DFT results

[RPBE on rescaled r²SCAN geometries] Ti3SiC2 (P63/mmc), O trapped at a vacancy of C (remark: not checked against measurements; the lowest interstitial has a host atom off its site, which may take a high barrier to reach): log10 of the vacancy concentration per host atom required to trap 50% of the O at 100 °C = -41.4, log10 of the vacancy concentration per host atom required to trap 50% of the O at 400 °C = -22.9, log10 of the vacancy concentration per host atom required to trap 50% of the O at 800 °C = -14.3